Calculated properties

compound  system  functional  remark  thermodynamic transition level ε(+5/+4) referenced to the valence band maximum of monoclinic HfO2 [eV]
N-decorated V_O near the interface between the (001) face of monoclinic HfO2 and amorphous SiO2  located in the monoclinic-phase HfO2, 5.9 Å off interface #1  TASK  one site in one model; one charge is only metastable; a nearby site is lower; a lower state of another sort isn't counted; the same calculation in HSE06 missed its lab check  -0.03